Within r2SCAN, CaHf31C16N16 (space group R3m) is found to have a volume of 12 Å3/atom.

PdHf15O32 (space group P1, no. 1) was studied in r2SCAN, where its mass density equals 9.90 g/cm³, its energy relative to the most stable decomposition products equals 20 meV atom⁻¹ and its cohesive energy (E_coh) equals 7.54 eV/atom.

Re3MnIr4 (space group Pmma, no. 51) was studied in r2SCAN, where its magnetic moment per atom equals 0.0 μB/atom.

Within r2SCAN, Mg3Ti4N2 (space group P63/mmc) is found to have a formation energy from the elements of -0.9 eV/atom.

Within the study of a defect (r2SCAN+rVV10, against HSE06's band edges), interstitial H in Be4PoSe3 (space group I-42m) is found to have an E_f(defect) at EF = (EV + EC)/2 for the most favorable chemical potentials of 1.90 eV.

TlIn3Ga4N8 (space group P-4) was studied in HSE06, where its computed Eg (with SOC) equals 1.19 eV.

LiGeS2 (space group Pbam, no. 55) was studied in HSE06, where its computed lowest direct bandgap equals 1.95 eV, its computed Eg (with SOC) equals 1.86 eV, its mass density equals 2.73 g/cm³ and its energy relative to the most stable decomposition products equals 104 meV atom⁻¹.

MnPt4Ga2 (space group Ibam, no. 72) was studied in r2SCAN (remark: with spin-orbit coupling), where its energy relative to the most stable decomposition products equals 131 meV atom⁻¹.

Within r2SCAN, a (103) slab of RuAuAl2 (space group P4/mmm, no. 123) is found to have a work function of 4.7 eV.

Within PBEsol, Li5Mo7Si4N18 (space group P3m1, no. 156) is found to have a magnetic moment per atom of 0.0 μB/atom.

Sn5As6 (space group P-3m1, no. 164) was studied in RPBE (remark: on (0001)), where its potential of zero charge (RPBE) equals -0.31 V and its RPBE electric double-layer capacitance equals 11.5 μF/cm².

Within RPBE, a (001) slab of Zr8Ge8Sb3AsTe4 (space group Pm, no. 6) (slab: large) is found to have an E_ads(H) from RPBE of -0.06 eV, an OH adsorption energy (RPBE) of 0.30 eV and a ΔE_H* − ΔE_OH* from RPBE of -0.36 eV.

A (112) slab of Ca2NiSi3 (space group Fddd, no. 70) (spin-unpolarized) was studied in r2SCAN, where its surface energy γ equals 1.1 J/m².

Within r2SCANh, RbZr2N3 (space group P-3m1, no. 164) is found to have a computed lowest direct bandgap of 3.11 eV, a computed Eg (with SOC) of 2.48 eV, a mass density of 5.81 g/cm³ and an energy relative to the most stable decomposition products of -77 meV atom⁻¹.

CoOs3Si4 (space group Im-3m) was studied in r2SCAN (remark: the magnetic order is undecided), where its maximum local magnetic moment equals 1.10 μB, its magnetization equals 0.11 T, its absolute spin polarisation at the Fermi level equals 53 % and its ferromagnetic stabilization energy relative to the lowest competing magnetic order equals 3 meV per magnetic atom.

Hf2Ru5Ga2 (space group P-3m1, no. 164) was studied in r2SCAN, where its volume equals 15 Å3/atom.

Within PBEsol, Zr2Co3Ga (space group P6_3/mmc, no. 194) is found to have a magnetic moment per atom of 0.0 μB/atom.

MgPdSn (space group F-43m, no. 216) was studied in r2SCAN, where its magnetic moment per atom equals 0.0 μB/atom.

YAuTe2 (space group Cm, no. 8) was studied in r2SCAN+rVV10, where its shear modulus G equals 19 GPa and its Young's modulus (Y) equals 49 GPa.

Within r2SCAN+rVV10, HgBe4Te5 (space group C222, no. 21) is found to have a formation energy from the elements of -0.4 eV/atom.

The (001) surface of Cd4(OH)S3Br (space group P21/m) was studied in r2SCAN+rVV10, where its semi-local DFT ionization potential (IP) equals 7.03 eV and its E_vac − E_CBM (semilocal DFT) equals 5.32 eV.

Within r2SCAN, Ca2(O2)(OH)2 (space group R-3m, no. 166) is found to have a volume of 12 Å3/atom.

Ti6C2N3 (space group C2/m, no. 12) was studied in r2SCAN, where its mass density equals 5.01 g/cm³, its cohesive energy (E_coh) equals 6.78 eV/atom and its DOS at EF equals 0.37 per eV per atom.

Ba6Ga2TeO12 (space group C2/m) was studied in r2SCAN+rVV10, where its magnetic moment per atom equals 0.0 μB/atom.